First-principles data

hcp Mg (P63/mmc) | PBE (remark: without LO-TO splitting) | highest zone-center phonon: 267 cm-1 [experimental value: highest zone-centre phonon 7.23 THz (hcp, 290 K, Γ3+ mode, from force-constant fit to measured phonon data)]